DFT results

r2SCAN+rVV10 predicts that a Cl atom (in Cl5Si2; bonded to Si; accepting an H bond from O; Cl-Si 2.19 Å; one of 3 alike) of the adsorbed product of the step O-H* + Si2Cl6 → O-Si(SiCl3)Cl2* + HCl (SiCl3 = trichlorosilyl) on surface-hydroxylated (0001) α-Al₂O₃ (areal density of bridging OH = 15.3 nm⁻²) (coverage 0.73 per nm²) (remark: the product may have lower forms) has a hydrogen-bond length from H to its acceptor (accepted from O) of 2.18 Å and a height above the adsorbate-free surface's top heavy atom of 2.5 Å.